DFT results

The (101) surface plane of Ir3 Mg1 V2 (P4/mmm) (8.2 Å thick film) was studied in HSE06, where its vacuum work function equals 4.3 eV. Within LDA, the (100) surface plane of Ca1 Ga2 Ge1 Pd1 (I4mm) (4.1 Å thick film) is found to have a vacuum work function of 3.7 eV. The (11-20) surface plane of Cr1 Na1 Se2 (R3m) (5.6 Å thick film) was studied in HSE06, where its magnetic moment per atom equals 0.8 Bohr magnetons per atom. S incorporated on the O sublattice (S_O) (6-fold site) in Bi1 O5 Rb1 Sr2 (Immm) (1 out of 20) was studied in SOGGA (remark: doubtful: it includes the strain energy of another functional's geometry), where its substitution energy E_sub equals 3.7 eV. Within HSE03, Au1 Nb5 (P-1) is found to have an electronic density of states near the Fermi level (within about 0.4 eV) of 0.774 states/eV per atom. Within r2SCAN, the (110) surface plane of Ag1 Cs2 F6 Lu1 (Fm-3m) (12.9 Å thick film) is found to have a mean nearest-neighbor separation of 2.342 Å, a film thickness t from the outermost nuclear positions of 12.28 Å and a shortest interatomic distance of 2.072 Å. Within r2SCAN, Mn substituting for Ti in ZrTiMoIr (F-43m) (1 in 8) is found to have an electronic density of states near the Fermi level (within about 0.4 eV) of 0.674 states/eV per atom, a spin polarisation near the Fermi level of 12.81 %, a total magnetization of the cell of 0.911 μB and a largest atomic spin magnetic moment of 3.475 μB. Within r2SCAN+rVV10, the (100) surface plane of TiSi (titanium monosilicide) (Cmmm) (9.0 Å thick film) is found to have a vacuum work function of 4.0 eV.